Simulation summary

Within r2SCAN molecular dynamics, one impact of a neutral 4 eV Xe atom on bare Pt(111) surface (45° off-normal incidence, aimed along a line 0.70 Å from one top-layer Pt atom and 1.57 Å from another, substrate temperature 0 K, depths relative to the highest substrate atom, negative above it) (remark: one trajectory, not a mean) is found to have a ΔPE at 401.1 fs of 0.56 eV and a ΔPE at 443.1 fs of 0.74 eV.

Within r2SCAN molecular dynamics, one impact of a neutral 25 eV Cl atom on bare Cu(111) surface (projectile launched perpendicular to the surface, aimed to miss one top-layer copper atom by 0.71 Å and another by 1.90 Å, 0 K target, depths taken from the highest host atom, negative above it) (remark: one trajectory, not a mean) is found to have a ΔPE at 176.8 fs of 9.59 eV.

One impact of a neutral 5 eV F atom on pristine monoclinic HfO2(-111) (normal impact, in-plane distance from the aim point 0.80 Å for O (depth 1.2 Å) and 1.59 Å for Hf (depth 1.2 Å), sample at 0 K, depths referenced to the topmost host atom, negative outward) was studied in r2SCAN molecular dynamics (remark: the total energy wasn't well conserved; one trajectory, not a mean), where its ΔPE at 59.1 fs equals 0.77 eV, its ΔPE at 87.6 fs equals 2.54 eV, its ΔPE at 114.6 fs equals 2.24 eV, its ΔPE at 144.6 fs equals 1.05 eV, its ΔPE at 210.6 fs equals 0.70 eV and its ΔPE at 252.3 fs equals -0.26 eV.

One impact of a neutral 25 eV He atom on bare W(100) (incident along the normal, on a line that passes 0.53 Å from W at the top and 1.73 Å from W 1.5 Å below the top, slab at 0 K, depths below the host's highest atom, negative above it) was studied in r2SCAN molecular dynamics (remark: one trajectory, not a mean), where its ΔPE at 13.1 fs equals 1.69 eV, its ΔPE at 17.1 fs equals 0.83 eV, its ΔPE at 20.9 fs equals 0.32 eV, its ΔPE at 24.8 fs equals 0.33 eV, its ΔPE at 28.6 fs equals 0.34 eV and its ΔPE at 69.1 fs equals 0.82 eV.

Within r2SCAN molecular dynamics, one impact of a neutral 14 eV Ar atom on graphite(0001) slab (45° off-normal incidence, aimed along a line 2.00 Å from one top-layer C atom and 1.01 Å from another, substrate temperature 0 K, depths relative to the highest substrate atom, negative above it) (remark: one trajectory, not a mean) is found to have a ΔPE at 45.6 fs of 4.45 eV, a ΔPE at 57.7 fs of 4.73 eV, a ΔPE at 69.6 fs of 4.54 eV, a ΔPE at 81.5 fs of 3.93 eV, a ΔPE at 93.2 fs of 4.03 eV and a ΔPE at 105 fs of 4.09 eV.

The recoil ejection of SiF from the surface of β-Si3N4(0001) with 6.0 F and 6.0 NH per nm² (kick along the outward normal to the group SiF as a whole, which has 3 Si-N bonds to the surface and whose Si lies 1.28 Å below the highest atom, 1.50 nm² cell at 0 K, one trajectory after a recoil of 21.86 eV) was studied in r2SCAN molecular dynamics, where its ΔPE at 5.73 fs equals 2.39 eV, its ΔPE at 11.63 fs equals 5.97 eV, its ΔPE at 19.05 fs equals 9.56 eV, its ΔPE at 27.44 fs equals 12.06 eV, its ΔPE at 37.19 fs equals 14.18 eV and its ΔPE at 52.19 fs equals 15.90 eV.

The recoil ejection of SiF from the surface of chlorine-terminated silicon (111) surface (one Cl per topmost atom) after replacing 7.8 chlorine atoms per square nanometer with fluorine (SiF with 3 Si-Si bonds to the surface given 7.584 eV of translational energy straight out along the normal, its Si starting 1.61 Å under the highest atom, single run in a 1.15 nm² cell at 0 K) was studied in r2SCAN molecular dynamics, where its ΔPE at 118.43 fs equals 6.23 eV.

Within r2SCAN molecular dynamics, one impact of a neutral 5 eV H atom on bare Mo(110) surface (at normal incidence, aiming point 0.1 Å from the highest Mo atom, line of incidence 0.10 Å from surface Mo and 1.47 Å from Mo at a depth of 2.1 Å, substrate at 0 K, depths relative to the highest substrate atom, positive into the substrate) (remark: one trajectory, not a mean; leaves out the loss to the electrons, which may be larger) is found to have a ΔPE at 0.3 fs of -0.64 eV, a ΔPE at 2.1 fs of -1.82 eV, a ΔPE at 3.8 fs of -2.00 eV, a ΔPE at 5.9 fs of 4.95 eV, a ΔPE at 6.8 fs of 0.89 eV and a ΔPE at 8.7 fs of -2.26 eV.

Within r2SCAN molecular dynamics, the recoil ejection of SiF from the surface of Si0.5Ge0.5(100)-(2×1), with one H on each dimer atom, then modified (H replaced by F: 1.6 per nm²) (7.469 eV center-of-mass recoil of SiF along the outward normal, with its Si atom 1.53 Å below the highest atom and 3 Si-Ge bonds to the substrate, cell area 1.22 nm², T = 0 K, one trajectory) is found to have a ΔPE at 110.8 fs of 5.78 eV, a ΔPE at 139.3 fs of 6.04 eV and a ΔPE at 173.8 fs of 6.19 eV.

Within r2SCAN molecular dynamics, one impact of a neutral 35 eV Ar atom on single-layer MoS2 (θi = 0° from the normal, aim point 0.1 Å off the center of the widest top-layer gap, impact parameter b = 1.73 Å (top S) and 1.87 Å (top S), T_slab = 0 K, depth = 0 at the topmost host atom, positive downward) (remark: one trajectory, not a mean) is found to have a ΔPE at 345 fs of 10.65 eV.

One impact of a neutral 25 eV H atom on a-SiO2 with 1.4 free OH/nm² (incident along the normal, aimed at a point 0.1 Å from the highest Si atom, on a line that passes 1.28 Å from O at the top and 1.96 Å from H 0.1 Å above the top, slab at 0 K, depths below the host's highest atom, negative above it) was studied in r2SCAN molecular dynamics (remark: the pseudopotentials make the closest collision's repulsion too low; one trajectory, not a mean; a learned potential made the glass), where its ΔPE at 0.1 fs equals -0.02 eV, its ΔPE at 1 fs equals 0.01 eV, its ΔPE at 2 fs equals 0.27 eV, its ΔPE at 2.9 fs equals 1.30 eV, its ΔPE at 3.9 fs equals 8.33 eV and its ΔPE at 4.6 fs equals 23.69 eV.

Within r2SCAN molecular dynamics, the recoil ejection of TiF from the surface of F-modified TiN(100) (5.6 F nm⁻² added to the bare surface) (8.993 eV center-of-mass recoil of TiF along the outward normal, with its Ti atom 1.79 Å below the highest atom and 5 Ti-N bonds to the substrate, cell area 0.71 nm², T = 0 K, one trajectory) is found to have a ΔPE at 10.15 fs of 0.71 eV, a ΔPE at 21.66 fs of 2.44 eV, a ΔPE at 34.67 fs of 4.60 eV, a ΔPE at 50.7 fs of 5.60 eV, a ΔPE at 70.35 fs of 6.84 eV and a ΔPE at 95.61 fs of 6.89 eV.